Calculated properties

Formula & System & Theory & Remark & Result \\
\hline
adsorbate-free (010) face of NiSi (Miller indices referred to the Pnma cell with b shortest) & reaction [C6H5N]H* + Hf(NMe2)4 → [C6H5N]Hf(NMe2)3* + HNMe2 (Hf(NMe2)4 = tetrakis(dimethylamido)hafnium) at a full inhibitor layer of aniline (bound by aniline → C6H6N* + H*; 2.7 per nm²), 1.13 nm² periodic slab model & r²SCAN+rVV10 & not checked against measurements; an unconfirmed saddle; other bonds change too; the slab has a lower form & TS energy relative to separated reactants 0.28 eV; ETS − EIS, with the adsorbed state as initial state (IS) 1.34 eV \\
clean amorphous HfO2 & reaction Ru(tmm)(CO)3 → Ru(tmm)(CO)2* + CO (Ru(tmm)(CO)3 = tricarbonyl(trimethylenemethane)ruthenium) at a full inhibitor layer of aniline (bound by aniline → C6H6N* + H*; 1.7 per nm²), less one molecule per cell,, cell footprint 1.19 nm², gas pressure set to 10 Pa & transition-state theory on rev-vdW-DF2//r²SCAN+rVV10 & not checked against measurements; one patch of a glass that a learned potential made; the reference layer relaxed to a lower form; with estimated vibrations & log10 of the net rate per site in s⁻¹ at 150 °C, ignoring competing reactions -9.0; log10 of the net rate per site in s⁻¹ at 250 °C, ignoring competing reactions -7.4; log10 of the net rate per site in s⁻¹ at 350 °C, ignoring competing reactions -6.4 \\